{"compound": "amorphous MoO3 with 4.1 OH per nm² (a model of molybdenum's native oxide)", "system": "reaction Ru(tmm)(CO)3 → Ru(tmm)(CO)2* + CO (Ru(tmm)(CO)3 = tricarbonyl(trimethylenemethane)ruthenium) at a full inhibitor layer of butylphosphonic acid (bound by BuPO3H2 + OH* → PC4H10O3* + H2O; 3.4 per nm²), 1.46 nm² cell, gas at 10 Pa", "method": "transition-state theory on optB88-vdW//r2SCAN+rVV10", "remark": "not checked against measurements; from a constrained structure, not a true saddle; one patch of a glass that a learned potential made; with estimated vibrations", "log10 of the first-order rate constant for reaction of the adsorbed species, in s⁻¹, at 250 °C": -7.3}
{"compound": "amorphous WO3 surface bearing 4.1 OH groups per square nanometer, a model of the native oxide on W metal", "system": "reaction O-[C5H13O2Si]* + MoCl5 → O-MoCl4* + [C5H13O2Si]Cl at a full inhibitor layer of trimethoxy(propyl)silane (bound by Si(nPr)(OMe)3 + H* → SiC5H13O2* + CH4O; 2.0 per nm²), less one molecule per cell,, 1.46 nm² surface unit cell, gas-phase pressure of 10 Pa", "method": "transition-state theory on HSE06-D3(BJ)//r2SCAN+rVV10", "remark": "not checked against measurements; an unconfirmed saddle; one patch of a glass that a learned potential made; with estimated vibrations", "log10 of the first-order rate constant for reaction of the adsorbed species, in s⁻¹, at 400 °C": 3.1}
{"compound": "clean TiN(100)", "system": "reaction LaCp3 → La(C5H5)2* + C5H5* (LaCp3 = tris(cyclopentadienyl)lanthanum) at a full inhibitor layer of butanethiol (bound by BuSH → C4H9S* + ½ H2; 5.6 per nm²), less one molecule per cell,, 1.78 nm² surface unit cell, gas-phase pressure of 10 Pa", "method": "transition-state theory on optB88-vdW//r2SCAN+rVV10", "remark": "not checked against measurements; from a constrained structure, not a true saddle; the reference layer relaxed to a lower form; with estimated vibrations", "log10 of the first-order rate constant for reaction of the adsorbed species, in s⁻¹, at 250 °C": -42.8}
{"compound": "hydrogen-passivated Si0.5Ge0.5(100)-(2×1) surface with a single H on every dimer atom", "system": "reaction MoCl5 → MoCl4* + Cl* (opening one of the surface's Si-Ge bonds), 1.22 nm² surface unit cell, gas-phase pressure of 10 Pa", "method": "transition-state theory on HSE06-D3(BJ)//r2SCAN+rVV10", "remark": "r2SCAN+rVV10 missed its lab check on sticking probabilities; a higher saddle may lie on the way; its electronic state is in doubt; one random arrangement of the alloy; other bonds change too; with estimated vibrations", "log10 of the first-order rate constant for reaction of the adsorbed species, in s⁻¹, at 250 °C": 5.4}
{"compound": "bare rhodium(111)", "system": "reaction MoO2Cl2 → MoOCl2* + O* at a full inhibitor layer of (dimethylamino)trimethylsilane (bound by SiMe3(NMe2) → SiC5H14N* + ½ H2; 2.0 per nm²), 0.99 nm² surface unit cell, gas-phase pressure of 10 Pa", "method": "transition-state theory on rev-vdW-DF2//r2SCAN+rVV10", "remark": "not checked against measurements; its electronic state is in doubt; r2SCAN+rVV10's magnetism here may be an artefact; the inhibitors move aside, over an unknown barrier; with estimated vibrations", "log10 of the first-order rate constant for reaction of the adsorbed species, in s⁻¹, at 400 °C": 3.0}
{"compound": "bare copper(111)", "system": "reaction [C4H9S]* + SiH3(NSi2H6) → NSi2H6* + [C4H9S]SiH3 at a full inhibitor layer of butanethiol (bound by BuSH → C4H9S* + ½ H2; 6.1 per nm²), 1.48 nm² surface unit cell, gas-phase pressure of 10 Pa", "method": "transition-state theory on optB88-vdW//r2SCAN+rVV10", "remark": "not checked against measurements; a surface atom is drawn up, over an unknown barrier; from a constrained structure, not a true saddle; with estimated vibrations", "log10 of the first-order rate constant for reaction of the adsorbed species, in s⁻¹, at 250 °C": -39.2}
{"compound": "amorphous HfO2 film surface with an areal OH density of 6.7/nm²", "system": "reaction O-H* + HfCp(OMe)3 → O-Hf(OMe)3* + CpH (HfCp(OMe)3 = (cyclopentadienyl)trimethoxohafnium) at a full inhibitor layer of aniline (bound by aniline + OH* → C6H6N* + H2O; 4.2 per nm²), less one molecule per cell,, 1.19 nm² surface unit cell, gas-phase pressure of 10 Pa", "method": "transition-state theory on HSE06-D3(BJ)//r2SCAN+rVV10", "remark": "not checked against measurements; a higher saddle may lie on the way; one patch of a glass that a learned potential made; the top may be a constrained point on the way into the layer; with estimated vibrations", "log10 of the first-order rate constant for reaction of the adsorbed species, in s⁻¹, at 250 °C": -3.3}
{"compound": "Ge(100)-(2×1):H with one H per dimer atom", "system": "reaction Ge-H* + HfCl4 → Ge-HfCl3* + HCl, 1.28 nm² surface unit cell, gas-phase pressure of 10 Pa", "method": "transition-state theory on ωB97M-V//r2SCAN+rVV10", "remark": "r2SCAN+rVV10 missed its lab check on sticking probabilities; with estimated vibrations", "log10 of the first-order rate constant for reaction of the adsorbed species, in s⁻¹, at 250 °C": -3.1}
{"compound": "(2×1)-O/Mo(110) with 1/2 ML of O at 3-fold sites", "system": "reaction MoO2Cl2 → MoO2Cl* + Cl* at a full inhibitor layer of aniline (bound by aniline → C6H6N* + ½ H2; 3.9 per nm²), 1.82 nm² surface unit cell, gas-phase pressure of 10 Pa", "method": "transition-state theory on optB88-vdW//r2SCAN+rVV10", "remark": "not checked against measurements; from a constrained structure, not a true saddle; the inhibitors move aside, over an unknown barrier; the top may be a constrained point on the way into the layer; with estimated vibrations", "log10 of the first-order rate constant for reaction of the adsorbed species, in s⁻¹, at 400 °C": 6.0}
{"compound": "bare ruthenium(0001)", "system": "reaction Hf(MeCp)2Me2 → C14H19Hf* + H* (by C-H scission; Hf(MeCp)2Me2 = dimethylbis(methylcyclopentadienyl)hafnium) at a full inhibitor layer of butanethiol (bound by BuSH → C4H9S* + ½ H2; 5.7 per nm²), 1.57 nm² surface unit cell, gas-phase pressure of 10 Pa", "method": "transition-state theory on optB88-vdW//r2SCAN+rVV10", "remark": "not checked against measurements; from a constrained structure, not a true saddle; with estimated vibrations", "log10 of the first-order rate constant for reaction of the adsorbed species, in s⁻¹, at 250 °C": -43.6}
{"compound": "amorphous SiO2 film surface with an areal OH density of 4.1/nm²", "system": "reaction [C2F3O2]* + HfCp(NMe2)3 → NMe2* + [C2F3O2]Hf(C5H5)(NMe2)2 (HfCp(NMe2)3 = (cyclopentadienyl)tris(dimethylamido)hafnium) at a full inhibitor layer of CF3COOH (bound by CF3COOH + OH* → C2O2F3* + H2O; 3.4 per nm²), less one molecule per cell,, 1.45 nm² surface unit cell, gas-phase pressure of 10 Pa", "method": "transition-state theory on optB88-vdW//r2SCAN+rVV10", "remark": "not checked against measurements; one patch of a glass that a learned potential made; the slab has a lower form; with estimated vibrations", "log10 of the first-order rate constant for reaction of the adsorbed species, in s⁻¹, at 250 °C": -3.3}
{"compound": "bare Ir(111)", "system": "reaction [C5H14NSi]* + MoO2Cl2 → Cl* + [C5H14NSi]MoO2Cl* at a full inhibitor layer of (dimethylamino)trimethylsilane (bound by SiMe3(NMe2) → SiC5H14N* + ½ H2; 1.9 per nm²), 1.59 nm² cell, gas at 10 Pa", "method": "transition-state theory on optB88-vdW//r2SCAN+rVV10", "remark": "not checked against measurements; an unconfirmed saddle; with estimated vibrations", "log10 of the first-order rate constant for reaction of the adsorbed species, in s⁻¹, at 400 °C": 5.9}
{"compound": "a-Si3N4 surface bearing 4.3 NH2 groups and 4.3 NH groups per nm²", "system": "reaction N-H* + MoCp2H2 → N-MoH(C5H5)2* + H2 (MoCp2H2 = bis(cyclopentadienyl)dihydridomolybdenum) at a full inhibitor layer of acetic acid (bound by AcOH + NH2* → C2H3O2* + NH3; 4.3 per nm²), less one molecule per cell,, 1.16 nm² surface unit cell, gas-phase pressure of 10 Pa", "method": "transition-state theory on optB88-vdW//r2SCAN+rVV10", "remark": "not checked against measurements; a structure isn't fully relaxed; from a constrained structure, not a true saddle; its edge-sharing tetrahedra may be unusually reactive; one patch of a glass that a learned potential made; the slab has a lower form; with estimated vibrations", "log10 of the first-order rate constant for reaction of the adsorbed species, in s⁻¹, at 250 °C": -18.9}
{"compound": "amorphous Ta2O5 film surface with an areal OH density of 4.7/nm²", "system": "reaction Ru(cymene)(chd) → Ru(cymene)* + chd (Ru(cymene)(chd) = (1,3-cyclohexadiene)(p-cymene)ruthenium), 1.27 nm² surface unit cell, gas-phase pressure of 10 Pa", "method": "transition-state theory on rev-vdW-DF2//r2SCAN+rVV10", "remark": "this method missed its lab check on sticking probabilities; a lower path may exist; one patch of a glass that a learned potential made; the slab has a lower form; with estimated vibrations", "log10 of the first-order rate constant for reaction of the adsorbed species, in s⁻¹, at 250 °C": -10.5}
{"compound": "amorphous Al2O3 film surface with an areal OH density of 7.2/nm²", "system": "reaction Ru(acac)2(CO)2 → Ru(acac)2(CO)* + CO (Ru(acac)2(CO)2 = bis(acetylacetonato)dicarbonylruthenium), 2.22 nm² surface unit cell, gas-phase pressure of 10 Pa", "method": "transition-state theory on ωB97M-V//r2SCAN+rVV10", "remark": "r2SCAN+rVV10 missed its lab check on sticking probabilities; a higher saddle may lie on the way; an unconfirmed saddle; an upper limit; one patch of a glass that a learned potential made; the slab has a lower form; with estimated vibrations", "log10 of the first-order rate constant for reaction of the adsorbed species, in s⁻¹, at 250 °C": -0.4}
{"compound": "Si(100)-(2×1), with one OH and one H on each dimer, and every OH on the same side of the row", "system": "reaction O-H* + HfCp(NMe2)3 → O-Hf(NMe2)3* + CpH (HfCp(NMe2)3 = (cyclopentadienyl)tris(dimethylamido)hafnium), 1.18 nm² cell, gas at 10 Pa", "method": "transition-state theory on optB88-vdW//r2SCAN+rVV10", "remark": "r2SCAN+rVV10 missed its lab check on sticking probabilities; a higher saddle may lie on the way; a lower path may exist; with estimated vibrations", "log10 of the first-order rate constant for reaction of the adsorbed species, in s⁻¹, at 250 °C": 5.3}
{"compound": "bare tungsten(110)", "system": "reaction HfI4 → HfI3* + I* at a full inhibitor layer of bis(dimethylamino)dimethylsilane (bound by SiMe2(NMe2)2 → SiC4H12N* + C2H6N*; 1.3 per nm²), 1.48 nm² surface unit cell, gas-phase pressure of 10 Pa", "method": "transition-state theory on optB88-vdW//r2SCAN+rVV10", "remark": "not checked against measurements; from a constrained structure, not a true saddle; the inhibitors move aside, over an unknown barrier; the rate leaves out the wait in a deeper state, so may be far too fast; the top may be a constrained point on the way into the layer; with estimated vibrations", "log10 of the first-order rate constant for reaction of the adsorbed species, in s⁻¹, at 250 °C": -1.8}
{"compound": "bare cobalt(0001)", "system": "reaction CoCp(CO)2 → Co(CO)2* + C5H5* (CoCp(CO)2 = dicarbonyl(cyclopentadienyl)cobalt) at a full inhibitor layer of (dimethylamino)trimethylsilane (bound by SiMe3(NMe2) → SiC5H14N* + ½ H2; 2.0 per nm²), less one molecule per cell,, 1.47 nm² surface unit cell, gas-phase pressure of 10 Pa", "method": "transition-state theory on optB88-vdW//r2SCAN+rVV10", "remark": "not checked against measurements; from a constrained structure, not a true saddle; other bonds change too; with estimated vibrations", "log10 of the first-order rate constant for reaction of the adsorbed species, in s⁻¹, at 250 °C": 1.4}
{"compound": "clean CoSi2(111) terminated by a Si-Co-Si trilayer", "system": "reaction [C4H9S]* + Hf(NMe2)4 → NMe2* + [C4H9S]Hf(NMe2)3 (Hf(NMe2)4 = tetrakis(dimethylamido)hafnium) at a full inhibitor layer of butanethiol (bound by BuSH → C4H9S* + H*; 3.6 per nm²), less one molecule per cell,, 1.10 nm² surface unit cell, gas-phase pressure of 10 Pa", "method": "transition-state theory on rev-vdW-DF2//r2SCAN+rVV10", "remark": "not checked against measurements; with estimated vibrations", "log10 of the first-order rate constant for reaction of the adsorbed species, in s⁻¹, at 250 °C": -8.7}
{"compound": "amorphous-like RuO2 layer on Ru(0001) with 3.8 surface OH per nm² (modelling Ru's native oxide)", "system": "reaction O-H* + Ru(EtCp)2 → O-Ru(EtCp)* + EtCpH (Ru(EtCp)2 = bis(ethylcyclopentadienyl)ruthenium) at a full inhibitor layer of butanethiol (bound by BuSH + OH* → C4H9S* + H2O; 3.8 per nm²), less one molecule per cell,, 1.57 nm² surface unit cell, gas-phase pressure of 10 Pa", "method": "transition-state theory on optB88-vdW//r2SCAN+rVV10", "remark": "not checked against measurements; a spectator ligand has slipped on or left its metal; an unconfirmed saddle; its electronic state is in doubt; one patch of a glass that a learned potential made; the reference layer relaxed to a lower form; with estimated vibrations", "log10 of the first-order rate constant for reaction of the adsorbed species, in s⁻¹, at 250 °C": -20.6}